Q: What does PBEsol give for the band of the O-H stretch of OH bonded to Si (2 modes per cell) at the reacting site before the step O-H* + SiH3(NiPr2) → O-SiH3* + HNiPr2 on alpha-cristobalite SiO2 (101) surface carrying 4.9 × 10¹⁴ single silanols/cm² (1.6 nm² cell) (remark: not checked against measurements; rough, from few k-points)?
A: The absolute IR intensity A per cell (E ∥ surface, both directions summed) is 800 km/mol.

Q: What does ωB97M-V/C-PCM//B3LYP-D4 give for acidic Ga–P hydrolysis (cluster: Ga(OH)2(H2O)-PH2, model for: GaP, etchant: aq. H3O⁺) (3 further explicit waters, etchant at 1 mol/L, hydrolysis) (remark: this method missed its lab check; includes the metal's uptake of water; the metal may hold too few waters)?
A: The ΔG of the reactant complex vs. separated reactants (25 °C) is -21.5 kJ/mol, the TS1 Gibbs energy minus the sum of the isolated reactant Gibbs energies (H transfer, T = 25 °C) is 44.6 kJ/mol, the ΔG of INT relative to isolated reactants at 25 °C (bond uncleaved, no new non-water ligand on the metal) is 1.3 kJ/mol and the G(product complex) − G(separated reactants) at 25 °C is -15.8 kJ/mol.

Task: estimate the r2SCAN result for S substituting for Al at the Σ9 (221)[1-10] symmetric tilt grain boundary in CsCl-type NiAl (one solute atom per 0.74 nm²) (remark: not checked against measurements; the cut leaves faces that lie above the crystal's plain ones).
Answer: change in ideal work of separation per segregant atom, Rice-Wang thermodynamic model, segregant at its most favourable site on either fracture surface (negative if embrittling) -2.19 eV, ΔW_sep (solute at its lowest-energy fracture-surface site) -0.48 J/m² and E_seg^FS (substitutional in bulk NiAl → lowest-energy site on either fracture surface, negative = bound) -3.86 eV

Task: estimate the RPBE + transition-state theory with r2SCAN vibrations result for the Si adatom on Ru/Si-terminated CsCl-type RuSi(110) (ideal cut) (remark: the same calculation in r2SCAN missed its lab check on pure metals' adatoms).
Answer: log10 of the defect diffusion coefficient in cm²/s at 300 °C perpendicular to [001] -5.1, log10(δD_s / cm³ s⁻¹) at 100 °C across [001], stoichiometric crystal -17.2, log10(δD_s / cm³ s⁻¹) at 300 °C across [001], stoichiometric crystal -14.8 and log10(δD_s / cm³ s⁻¹) at 400 °C across [001], stoichiometric crystal -14.1

Q: What does transition-state theory on r2SCAN+rVV10 give for one HCl molecule in a-SiO2 (1 OH per 6 Si, Si36O75H6 supercell) (at one cell's bottleneck, in a ring of 7 Si and 7 O atoms, centred 2 Å from the nearest atom of the undisturbed glass, closest contact H to O 1.82 Å) (remark: not checked against measurements; the glass is a bond-switching model; a lower path may be missing; uncertain by an order of magnitude or more; a real film may be far more permeable)?
A: The log10 of that cell's dilute-gas permeability in mol/(m s Pa) at 200 °C is -31.6 and the log10 of that cell's dilute-gas permeability in mol/(m s Pa) at 400 °C is -26.8.

Q: What does LAK on r2SCAN geometries give for an O atom (bonded to 4 In; 3.42 Å from the defect) at interstitial H (charge +1; as a hydroxyl; nearest metals In at 2.6 Å, In at 2.6 Å, In at 2.8 Å, In at 2.8 Å and In at 3.5 Å) in amorphous In2O3 (remark: such values missed their lab check; a learned potential made the glass)?
A: The ¹⁷O C_Q is -1.86 MHz.

Q: What does r2SCAN+rVV10 give for the ligand transfer F* + SiCl4 → Cl* + SiFCl3, which hands Cl to a top Al atom (originally bonded to 5 F) on α-AlF3(01-12), five-coordinated site (1.92 nm² cell) (remark: this method missed its lab check on barriers; the ligand ends on another atom)?
A: The overall activation energy with desorption included, taken as the largest climb from any state to a later one is 0.50 eV.

Task: estimate the ωB97M-V/C-PCM//B3LYP-D4 result for the reaction of HF with SiH(SiH3)2–GeH3 (model compound for SiGe) that cleaves the Si–Ge linkage in aqueous solution (3 further explicit waters, etchant at 1 mol/L, associative path) (remark: this method missed its lab check; ωB97M-V's barriers for Ge and SiGe are far above those from measured etch rates).
Answer: overall free-energy barrier ΔG‡ (25 °C, largest climb from the reactants or any earlier minimum) 123.6 kJ/mol and log10 of the Eyring rate constant per bond (s⁻¹) at 25 °C and 1 M etchant -8.9